Computed values

OH-terminated m-ZrO2(-111) (4.5 bridging OH nm⁻²), C atom (in C7H12NOZr; bonded to H, 2 C and Zr; one of 5 alike) of the adsorbed product of the step O-Zr(C5H5)(NMe2)2* + H2O → O-Zr(C5H5)(NMe2)(OH)* + HNMe2 (earlier: ZrCp(NMe2)3 binds at O-H and loses NMe2 as HNMe2), coverage 0.75 × 10¹⁴ cm⁻² by r2SCAN ΔSCF on r2SCAN+rVV10 geometries (remark: not checked against measurements; the product may have lower forms) => core-level C 1s binding-energy shift (relative to C bonded to H, 2 C and Zr in gaseous ZrCp(NMe2)3) -0.38 eV, initial-state part of the C 1s shift (relative to C bonded to H, 2 C and Zr in gaseous ZrCp(NMe2)3) 0.41 eV, final-state (screening) part of the C 1s shift (relative to C bonded to H, 2 C and Zr in gaseous ZrCp(NMe2)3) -0.79 eV
hydrogenated amorphous silicon carbonitride (SiCN:H) with 39% H (modelled as Si36N22C28H54), reaction Si-H + H2S → Si-SH + H2 of one molecule with one Si-H bond, lowest found in a search over such bonds by r2SCAN+rVV10 (remark: this method missed its lab check on reaction energies; the glass is a bond-switching model) => final-state energy relative to the free reactant molecule and pristine glass (by-product in the gas phase, negative if exoergic) -0.83 eV
the reaction cyclo[C(CHC)CHCCHCHCH]* + O* → cyclo[C(CHC)CCCHCHCH]* + OH* on Ru(0001) by harmonic transition-state theory on optB88-vdW//rev-vdW-DF2 (remark: the same calculation in rev-vdW-DF2 missed its lab check on barriers; a much lower path may exist) => log10 of the forward rate constant in s⁻¹ at 200 °C, per site at unit coverages -6.9, log10 of the forward rate constant in s⁻¹ at 300 °C, per site at unit coverages -3.2, log10 of the forward rate constant in s⁻¹ at 400 °C, per site at unit coverages -0.6, log10 of the reverse reaction rate per site in s⁻¹ at unit coverages and 300 °C 2.8
initially bare Cu(100), after adsorbing 7.9 O per nm², 1.01 nm² cell by r2SCAN+rVV10 (remark: this method missed its lab check on level shifts) => work function Φ 5.37 eV, change in surface work function compared with the surface before modification 0.77 eV
SiMe2(NMe2)2 adsorbed on hydroxylated hexagonal La2O3(0001), with 10.0 OH per nm², undissociated, 0.83 molecules/nm² by rev-vdW-DF2//r2SCAN+rVV10 (remark: not checked against measurements; one of several forms of this termination; the surface is metastable, as it has a lower form) => ΔE_ads (negative means binding) -0.80 eV
amorphous SiO2 surface at a coverage of 4.1 OH per nm², N atom (in C4H12N, which has no bond to the surface; bonded to 3 H and C; donating 2 H bonds to O) of reacted tBuNH2 (turned into C4H12N (with H from the slab, with no bond to the surface)), coverage 0.69 × 10¹⁴ cm⁻² by r2SCAN on r2SCAN+rVV10 geometries (remark: one small patch, and a learned potential made the glass; the surface is metastable, as it has a lower form; other products may be lower) => Bader effective charge of nitrogen in the ground state -1.22 e, final-state Bader charge of N, including the core-hole charge -1.30 e, number of electrons gained by the adsorbate on core-hole formation from Bader analysis, which overestimates the charge transfer 0.14
(2×1)-reconstructed Si(100) surface with each dimer capped by one NH2 and one H and all NH2 on the same side of the row, band of the Si-H stretch of SiH bonded to three Si (3 modes per cell) at the reacting site after the step N-H* + HfCl4 → N-HfCl3* + HCl, 1.2 nm² per periodic cell by r2SCAN+rVV10 (remark: the product may have lower forms) => harmonic wave number of the lowest-energy mode in the band 2165 1/cm, ω_harm (highest mode of the band) 2184 1/cm
non-crystalline Si3N4 with 4.3 surface NH2 and 4.3 surface NH per square nanometer, reaction Mo(NtBu)2(NMe2)2 → MoC12H30N4* (in which the surface's N-Si bond parts; Mo(NtBu)2(NMe2)2 = bis(tert-butylimido)bis(dimethylamido)molybdenum), in-plane cell area 2.33 nm² by r2SCAN+rVV10 (remark: one patch of a glass that a learned potential made; the slab has a lower form) => d_TS(N–Si) of the bond formed in the reaction 2.44 Å, d_TS(N–Si) of the bond cleaved in the reaction 2.20 Å, lower bound on the magnitude of the imaginary vibrational frequency at the transition state 188 1/cm
perovskite (SrTiO3)_8 containing 4 substitutional Ca at Sr positions, single quasi-random structure, (111) layer under 0% equibiaxial strain, sp. gr. P1 by r2SCAN+rVV10 (remark: not checked against measurements) => average bond length d_av of Sr 2.678 Å, shortest Sr bond length 2.460 Å, effective co-ordination number of strontium 10.3, largest Sr displacement magnitude u_max from ideal positions 0.15 Å, average bond length d_av of Ca 2.512 Å, shortest Ca bond length 2.367 Å
(2×1)-reconstructed Si0.5Ge0.5(100) with each dimer atom capped by one H, reaction Ge-H* + SiHCl3 → Ge-Cl* + SiH2Cl2, 10 Pa gas pressure, 1.22 nm² cell by transition-state theory on rev-vdW-DF2//r2SCAN+rVV10 (remark: this method missed its lab check on sticking probabilities; one random arrangement of the alloy) => base-10 logarithm of the per-site net rate in s⁻¹ at 150 °C, assuming no competing reactions -11.5, base-10 logarithm of the per-site net rate in s⁻¹ at 250 °C, assuming no competing reactions -9.2, base-10 logarithm of the per-site net rate in s⁻¹ at 350 °C, assuming no competing reactions -7.6, base-10 logarithm of the per-site net rate in s⁻¹ at 450 °C, assuming no competing reactions -6.5
aqueous conversion of [RuF(OH)3(H2O)2]⁻ (octahedral, doublet) to [RuF(OH)3]⁻ (square planar, quartet), H₂O(l) used to balance the equation by LC-ωPBE-D3(BJ)/SMD//B3LYP-D4 with no outer waters (remark: not checked against measurements) => ΔG° at 25 °C -17.3 kJ mol⁻¹
gas-phase reaction Te(OEt)2 → Te(OEt) + OEt by PBE0-D3(BJ) => d(Te-O) to the leaving ligand in the reactant 1.944 Å, total bond order to the leaving ligand (Wiberg-Mayer analysis) 0.82, relaxed force constant of the dissociating bond 321 N/m, Q_Bader(L), L = leaving ligand, reactant geometry -0.56 e, electronic bond dissociation energy without fragment relaxation 254 kJ mol⁻¹